[r2SCAN] interstitial C near the interface of nitrided SiO2 on 4H-SiC(11-20), 2.3 Å into the 4H-SiC from interface 2, bonded to 1 C + 1 N + 1 Si at charge +2, bonded to 4 Si at charge -1 (remark: one site in one model; one charge is only metastable; the defect moves or rebonds away from this site; its depth differs with its charge; the same calculation in HSE06 missed its lab check): ε(+2/+1) − E_VBM, 4H-SiC = -0.57 eV
[HISS] interstitial carbon near the 4H-SiC(0001)/Al2O3 interface, 0.5 Å into the amorphous Al2O3 from interface 2, the C face, (000-1), of 4H-SiC against Al2O3, bonded to 1 C + 3 Si at charge +2, bonded to 2 Al + 1 C + 1 Si at charge -4 (remark: one site in one model; a metastable level in HSE06; includes a wider rearrangement of the stack; involves a charge that breaks a bond of the interface's own; not converged with the cell's size; the same calculation in HSE06 missed its lab check): ε(0/-1) − E_VBM, 4H-SiC = 2.29 eV, ε(-1/-2) − E_VBM, 4H-SiC = 1.39 eV